According to DFT-LDA, orthorhombic Cd3MgO4 (Cmmm, orthorhombic) (Imma order) (remark: doubtful: it includes the strain energy of another functional's geometry) has an energy relative to the Cmmm order of 0.008 meV/atom.